Simulation summary

Q: What does r²SCAN+rVV10 give for HgBi2 in P-3m1?
A: The bulk modulus is 26 GPa.